Crystal & System & Functional & Remark & Result \\
\hline
non-crystalline SiOₓ of composition x = 1.5 (Si44O66 cell) & reaction Si-Si + HCl → Si-Cl + H-Si of one molecule with one Si-Si bond, one 2.42 Å Si–Si bond chosen for a low-energy product, attacked Si bonded to 2 O and 2 Si, leaving Si bonded to 2 O and 2 Si at 102°, 111° and 117° to the bond & rev-vdW-DF2 on r2SCAN+rVV10 geometries & barely checked against measurements; the glass is a bond-switching model; other bonds change too; probably about 0.2 eV too low, to judge by coupled cluster on molecules; the highest of 3 saddles & transition state energy E_TS (referenced to the free gas and pristine glass) 1.47 eV; transition-state energy above the molecule's lowest state beside the bond 1.63 eV \\
glassy SiO2 of low density & reaction Si-O + H2 → Si-H + H-O of one molecule with one Si-O bond, breaking one 1.62 Å bond, chosen for its low saddle-point energy, between an attacked Si with 4 O ligands and a leaving O linking 2 Si at an angle of 129° & rev-vdW-DF2 on r2SCAN+rVV10 geometries & barely checked against measurements; the glass is a bond-switching model; probably about 0.2 eV too low, to judge by coupled cluster on molecules & transition state energy E_TS (referenced to the free gas and pristine glass) 1.96 eV; transition-state energy above the molecule's lowest state beside the bond 2.07 eV \\
β-Si3N4(0001) slab with 6.0 OH and 6.0 NH surface sites per nm² & reaction O-H* + WF6 → O-WF5* + HF (first ligand exchange), 1.50 nm² surface cell & HSE06-D3(BJ)//r2SCAN+rVV10 with a ωB97M-V cluster correction & r2SCAN+rVV10 missed its lab check on barriers; a lower path may exist & transition-state energy relative to the separated reactants 0.62 eV; backward activation energy from the adsorbed product complex 0.93 eV \\
Ga2O3 with an amorphous structure & reaction Ga-O + H2 → Ga-H + H-O of one molecule with one Ga-O bond, single reaction site chosen for low E_TS and low E_product, 1.78 Å bond, first shell of attacked Ga: 4 O, of leaving O: 2 Ga, θ(Ga–O–Ga) = 140° & rev-vdW-DF2 on r2SCAN+rVV10 geometries & barely checked against measurements; a learned potential made the glass; probably about 0.2 eV too low, to judge by coupled cluster on molecules; the search is unsure in glasses with a metal; reducing the cations instead may be far more favourable; the attacked bond doesn't fully break & transition state energy E_TS (referenced to the free gas and pristine glass) 0.68 eV; transition-state energy above the molecule's lowest state beside the bond 0.32 eV \\
amorphous SiBCN with 8% H (modelled as Si28B24N54C8H10) & reaction B-C + HBr → B-Br + H-C of one molecule with one B-C bond, at one 1.57 Å bond picked as typical, with the attacked B bonded to 2 N and 1 C, and the leaving C to 2 B and 2 Si at angles of 108°, 113° and 114° to the bond & r2SCAN+rVV10 & barely checked against measurements; the glass is a bond-switching model; other bonds change too; this glass's gap and easiest reactions may be those of defects; probably about 0.2 eV too low, to judge by coupled cluster on molecules & transition state energy E_TS (referenced to the free gas and pristine glass) 3.60 eV; transition-state energy above the molecule's lowest state beside the bond 1.41 eV \\
hydrogenated amorphous SiC with 42 atomic percent hydrogen (simulated as Si40C44H60) & reaction Si-Si + CH3OH → Si-OCH3 + H-Si of one molecule with one Si-Si bond, 2.4 Å bond (chosen for low TS and low product), Si attacked with 3 C and 1 Si neighbours, leaving Si with 3 C and 1 Si neighbours at 96°, 101° and 118° to the bond & r2SCAN+rVV10 & barely checked against measurements; the glass is a bond-switching model; probably about 0.2 eV too low, to judge by coupled cluster on molecules & transition state energy E_TS (referenced to the free gas and pristine glass) 1.19 eV; transition-state energy above the molecule's lowest state beside the bond 1.68 eV \\
amorphous SnO2 & reaction Sn-O + NH3 → Sn-NH2 + H-O of one molecule with one Sn-O bond, lowest found in a search over such bonds & r2SCAN on r2SCAN+rVV10 geometries & barely checked against measurements; a learned potential made the glass; probably about 0.2 eV too low, to judge by coupled cluster on molecules; the search is unsure in glasses with a metal; the attacked bond doesn't fully break & transition state energy E_TS (referenced to the free gas and pristine glass) 0.34 eV \\
(0001) surface of AlN, hydrogen-terminated away from the reaction site & reaction AlCH3(g) + NH2* → NH(AlH(CH3))* (insertion in a surface bond) at a surface Al atom, H coverage of 3/4 monolayer, adjacent Al-H group, surface supercell of 1.00 nm² & HSE06-D3(BJ)//r2SCAN+rVV10 & not checked against measurements; a lower path may exist; the path was followed in a higher electronic state; the surface rearranged as it relaxed & transition-state energy relative to the separated reactants -1.49 eV; reverse barrier 2.11 eV \\
GeS2 with an amorphous structure & reaction S-S + HBr → S-Br + H-S of one molecule with one S-S bond, at one 2.06 Å bond picked for a low transition state, with the attacked S bonded to 1 S and 1 Ge, and the leaving S to 2 S at an angle of 107° to the bond & PBE0-D3(BJ) on r2SCAN+rVV10 geometries & barely checked against measurements; a learned potential made the glass; probably about 0.2 eV too low, to judge by coupled cluster on molecules; the highest of 3 saddles; a higher saddle may lie on the way & transition state energy E_TS (referenced to the free gas and pristine glass) 0.95 eV; transition-state energy above the molecule's lowest state beside the bond 1.33 eV \\
As2Se3 with an amorphous structure & reaction As-Se + HCl → As-Cl + H-Se of one molecule with one As-Se bond, breaking one 2.42 Å bond, chosen for its low saddle-point energy, between an attacked As with 3 Se ligands and a leaving Se linking 2 As at an angle of 105° & r2SCAN on r2SCAN+rVV10 geometries & barely checked against measurements; a learned potential made the glass; probably about 0.2 eV too low, to judge by coupled cluster on molecules; the attacked bond doesn't fully break & transition state energy E_TS (referenced to the free gas and pristine glass) 0.59 eV; transition-state energy above the molecule's lowest state beside the bond 0.67 eV \\
Na2Si2O5 with an amorphous structure & reaction Na-O + H2 → Na-H + H-O of one molecule with one Na-O bond, single typical site, bond length 2.23 Å, first shell of target Na: 5 O, of leaving O: 1 Si and 3 Na, angles to the bond at O: 97°, 97°, 134° & PBE0-D3(BJ) on r2SCAN+rVV10 geometries & barely checked against measurements; a learned potential made the glass; other bonds change too; probably about 0.2 eV too low, to judge by coupled cluster on molecules; the search is unsure in glasses with a metal; the attacked bond doesn't fully break & transition state energy E_TS (referenced to the free gas and pristine glass) 1.72 eV; transition-state energy above the molecule's lowest state beside the bond 1.91 eV \\
TiSi2O6 with an amorphous structure & reaction Si-O + H2O → Si-OH + H-O of one molecule with one Si-O bond, a single typical 1.61 Å bond between the attacked Si (bound to 4 O) and the leaving O (bound to 2 Si, bond angle 134°) & rev-vdW-DF2 on r2SCAN+rVV10 geometries & barely checked against measurements; a learned potential made the glass; other bonds change too; probably about 0.2 eV too low, to judge by coupled cluster on molecules; the search is unsure in glasses with a metal; the attacked bond doesn't fully break; counted from a lower form of the glass & transition state energy E_TS (referenced to the free gas and pristine glass) 1.28 eV \\
Nb2O5 with an amorphous structure & reaction Nb-O + HF → Nb-F + H-O of one molecule with one Nb-O bond, a single typical 2 Å bond between the attacked Nb (bound to 6 O) and the leaving O (bound to 2 Nb, bond angle 163°) & PBE0-D3(BJ) on r2SCAN+rVV10 geometries & barely checked against measurements; a learned potential made the glass; other bonds change too; probably about 0.2 eV too low, to judge by coupled cluster on molecules; the search is unsure in glasses with a metal; the attacked bond doesn't fully break & transition state energy E_TS (referenced to the free gas and pristine glass) 0.58 eV \\
GeSe with an amorphous structure & reaction Ge-Se + H2 → Ge-H + H-Se of one molecule with one Ge-Se bond, 3-bond average, typical sites & r2SCAN on r2SCAN+rVV10 geometries & barely checked against measurements; a learned potential made the glass; probably about 0.2 eV too low, to judge by coupled cluster on molecules; many such bonds gave no path; at some sites the attacked bond doesn't fully break; at some sites it includes a lasting rearrangement of the glass & transition state energy E_TS (referenced to the free gas and pristine glass) 1.96 eV \\
Si30C10O55H30 model of organosilicate glass (SiCOH) with a methyl-to-silicon ratio of 1:3 & reaction Si-CH3 + HBr → Si-Br + CH4 of one molecule with one Si-CH3 bond, 3-bond average, typical sites & rev-vdW-DF2 on r2SCAN+rVV10 geometries & barely checked against measurements; the glass is a bond-switching model; probably about 0.2 eV too low, to judge by coupled cluster on molecules & transition state energy E_TS (referenced to the free gas and pristine glass) 1.73 eV; transition-state energy above the molecule's lowest state beside the bond 1.79 eV \\
amorphous SiOCN with 11 at.% H (Si40O40N18C10H14 model) & reaction Si-N + H2S → Si-SH + H-N of one molecule with one Si-N bond, single representative bond, d(Si–N) = 1.74 Å, attacked Si bonded to 3 O + 1 N, leaving N to 1 H + 2 Si at 107° and 139° from the bond & r2SCAN+rVV10 & barely checked against measurements; the glass is a bond-switching model; probably about 0.2 eV too low, to judge by coupled cluster on molecules; the attacked bond doesn't fully break & transition state energy E_TS (referenced to the free gas and pristine glass) 2.19 eV; transition-state energy above the molecule's lowest state beside the bond 2.62 eV \\